Crystal & Symmetry & Case & Method & Remark & Result \\
\hline
cubic gallium arsenide GaAs & F$\bar{4}$3m, #216 & substitutional Ni on the Ga site at the Ga-core 90° Shockley partial, Burgers vector 1/6⟨112⟩, line along ⟨110⟩, glide plane (111), core structure: glide set, with the double-period reconstruction, one defect per 16.0 Å of line & DFT (r2SCAN) & - & shortest interatomic distance to Ni at the core in charge state 0 2.31 Å; net atomic charge of Ni at the dislocation core from Löwdin population analysis, charge state 0 0.70 e; local magnetic moment of Ni at the dislocation core, charge state 0 (Hirshfeld partitioning) 0.82 μ_B; distance from the dislocation core center to the most stable site, q = 0 2.8 Å; excess Voronoi volume, in the undecorated dislocation core, of the lowest-energy site for defect charge 0 3.8 % \\
cubic gallium phosphide GaP & F$\bar{4}$3m, #216 & Ga-site Ni at a perfect 60° dislocation with Ga core, Burgers vector 1/2⟨110⟩, line along ⟨110⟩, glide plane (111), core structure: glide set, with a 5/7 ring and a single period, one defect per 15.4 Å of line & DFT (r2SCAN) & - & distance between nickel and its closest atom in the bulk, charge -1 2.27 Å; Löwdin charge of Ni in the bulk, charge state -1 0.83 e; Hirshfeld μ(Ni), bulk site, charge state -1 1.23 μ_B \\
Ni interstitial in a-As$_{2}$Se$_{3}$ & - & charge state +2, ground-state site in each structural model, averaged over models & DFT (r2SCAN) & this method missed its lab check; a learned potential made the glass; the guest binds to a flaw of the glass in some cells & nearest-neighbor distance of Ni 2.33 Å \\